cubic scandium trialuminide (Pm-3m), anti-site disordering, LRO parameter 0.90, ordered = 1, random = 0 by LDA on PBEsol geometries → DOS at E<sub>F</sub> 0.41 states/(eV atom), total energy per atom referenced to the perfect lattice 0.063 eV atom⁻¹
F at the Σ13 (431)[-111] symmetric tilt grain boundary in bcc Mo, interstitial, 3.95 solute atoms per nm² by LAK + Landauer transport (remark: the same calculation in r2SCAN missed its lab check on pure metals' clean boundaries; may not be converged) → change in specific resistance relative to the clean grain boundary 0.316 fΩ m², area-specific resistance 1.18 fΩ m², ⟨R⟩, average electron reflection probability 57.3 %, Landauer conductance divided by cross-sectional area 0.4859 ×10¹⁵ S/m²
zinc-blende Si<sub>0.5</sub>Ge<sub>0.5</sub>, Fe interstitial, an ordered alloy, charge +1, spin 3/2, about C3v symmetry, nucleus: Si with 4 Ge at 2.40 Å, 4.58 Å from the atom with the most spin, mean of 6 alike by DD-PBE0 on HSE06 geometries (remark: the isotropic part lacks core polarization) → isotropic HFCC of ²⁹Si -1.67 MHz, axial spin-dipolar term b of the ²⁹Si A-tensor (A∥ = a<sub>iso</sub> + 2b) -0.35 MHz
Na + Cd system (two neutral atoms in free space), lowest state found, referenced to the free atoms by scalar-relativistic Hartree-Fock (remark: not checked against measurements) → two-body interaction energy at 0.2 Å separation 9641.8 eV, two-body interaction energy at 0.25 Å separation 5925.3 eV, two-body interaction energy at 0.3 Å separation 3896.5 eV, two-body interaction energy at 0.35 Å separation 2715.7 eV, two-body interaction energy at 0.4 Å separation 1952.9 eV, two-body interaction energy at 0.45 Å separation 1413.6 eV
wurtzite AlN (P63mc), vacancy of Al next to a vacancy of N, charge -1, spin 1/2, about Cs symmetry, nucleus: N with 4 Al at 1.85 to 1.91 Å, 1.85 Å from the atom with the most spin, mean of 2 alike, the higher in isotropic coupling's size of 2 such by HSE → site-projected net spin of p character (PAW sphere) 0.021 electrons
initially clean (100) surface of TiN after 2.8 N per nm² have each been replaced by 3 F, removal of one surface atom as Ti(g), in-plane supercell area: 0.71 nm2 by rev-vdW-DF2//r2SCAN+rVV10 (remark: not checked against measurements; a rebuilt layer, which a real surface needn't reach; an upper bound) → ΔE<sub>removal</sub> at the most favorable site found, with any ligands drawn from the surface 7.51 eV
TaN (Fm-3m), (100) surface, 15.4 Å slab, cut between atomic planes 2.20 Å apart, with Ta and N outermost on both sides, reconstructed in a cell of 4.40 × 4.40 Å by r²SCAN (remark: in r2SCAN the structure is unstable, or nearly so, even before it's strained; may depend on the slab's thickness; r2SCAN probably overstates the clean faces' magnetism) → workfunction 2.87 eV; vs measured: TaN (phase not stated): work function 4.3 eV (film, approximate, gate metal)
Σ11 (332)[1-10] symmetric tilt grain boundary in rock-salt TiC by r²SCAN (remark: not checked against measurements) → grain boundary energy 2.428 J/m^2, GB excess volume per unit area 0.24 Å
low-density amorphous InGaZnO<sub>4</sub> (5.53 g/cm³), O atom (bonded to 2 In and 1 Ga; 3.04 Å from the defect) at interstitial H (charge -1; as H on metal; nearest metals Zn at 1.6 Å, Zn at 1.7 Å, In at 3.2 Å, In at 3.4 Å and Zn at 3.4 Å) by r²SCAN (remark: not checked against measurements; a learned potential made the glass; usually not the lowest form at this charge; without the cell's charged background, about 0.2 eV higher per unit of positive charge; with the core hole its sign may differ) → initial-state ΔBE(O 1s) vs. the O mean in the defect-free film -0.36 eV, O 1s binding energy shift in the initial-state approximation, relative to the same atom without the defect -0.04 eV
a 3-atom Rh cluster on Cu(100), lowest form found, unreacted with the surface by r2SCAN+rVV10 (remark: this method missed its lab check) → per-atom dissociation energy of the supported cluster into isolated adatoms 0.53 eV, binding energy of one atom to the rest of the adsorbed cluster, relative to an isolated adatom (positive if bound) 0.88 eV, ΔE per atom relative to bulk metal 1.17 eV, per-atom atomization energy of the supported cluster, to free atoms and the bare surface 4.62 eV
γ-InSe (R3m), I on Se's site, on the 3a site with 3 In neighbours at a mean 2.65 Å by HSE (remark: this method missed its lab check) → highest stable charge state 1 e, q<sub>min</sub> (lowest stable charge state) 0.00 e
dehydrated a-SiO<sub>2</sub> (strained, exposed Si sites, 1.4 free OH nm⁻²), O atom (bonded to C and Si) of intact adsorbed Si(nPr)(OMe)3, θ = 0.69 nm⁻² by HSE06 ΔSCF on r2SCAN+rVV10 geometries (remark: not checked against measurements; one small patch, and a learned potential made the glass; the surface is metastable, as it has a lower form) → core-level O 1s binding-energy shift (relative to O bonded to C and Si in gaseous Si(nPr)(OMe)3) 0.72 eV
splitting of the silicon model compound Si(SiH<sub>3</sub>)F<sub>2</sub>-SiH<sub>3</sub> at the Si-Si bond by HF in water, with 6 extra explicit water molecules and 1 M etchant, via an associative route by PBE0-D3(BJ)/SMD//B3LYP-D4 (remark: this method missed its lab check) → ΔG<sub>RC</sub> relative to isolated reactants (T = 25 °C) 32.2 kJ mol⁻¹, G(TS1) − G(separated reactants) for Si–F formation at 25 °C 34.3 kJ mol⁻¹, ΔG(INT1, adduct) at 25 °C relative to separated reactants 11.7 kJ mol⁻¹, ΔG(separated reactants → TS2) for Si–Si bond cleavage at 25 °C 86.2 kJ mol⁻¹, Gibbs free energy of the second intermediate (bond cleaved, new group on the central atom) relative to the separated reactants at 25 °C 80.6 kJ mol⁻¹, Gibbs free energy change from the separated reactants to the product complex at 25 °C -86.9 kJ mol⁻¹
transition state of the gas-phase ligand exchange Pt(MeCp)(CH3)3 + AlH3 → PtH(CH3)3 + AlH2(MeCp), reaction step 1 of 2 on the singlet potential energy surface by ωB97X-D3(BJ) → d(Al–C) for the bond formed by the reaction 2.28 Å, aluminum-carbon bond order from Mayer analysis for the bond that the reaction forms 0.39
5-atom gold cluster on the (110) surface of tungsten, putative global minimum, unreacted with the surface by GGA-PBEsol (remark: the same calculation in r2SCAN+rVV10 missed its lab check) → per-atom dissociation energy of the supported cluster into isolated adatoms 0.08 eV, ΔE per atom relative to bulk metal -0.47 eV, per-atom atomization energy of the supported cluster, to free atoms and the bare surface 4.20 eV, E<sub>frag</sub> (3 + 2 atoms, fragments adsorbed) 0.18 eV
cubic yttrium(III) oxide (Ia-3), Zr replacing Y, most stable geometry for each charge state by HSE (remark: the supercell may bias an open shell's anisotropy; not checked against measurements) → hydrostatic strain-induced shift in formation energy for charge state q = 0 at ΔV/V = -1.5% -69 meV, hydrostatic strain-induced shift in formation energy for charge state q = 0 at ΔV/V = +1.5% 67 meV, ΔE<sub>f</sub> at -2% biaxial strain in the (001) plane, lowest-energy defect orientation, q = 0 -86 meV, ΔE<sub>f</sub> at +2% biaxial strain in the (001) plane, lowest-energy defect orientation, q = 0 98 meV, change in defect formation energy at -1% strain under uniaxial stress along [110] for charge state 0, most favorable orientation -31 meV, change in defect formation energy at +1% strain under uniaxial stress along [110] for charge state 0, most favorable orientation 8 meV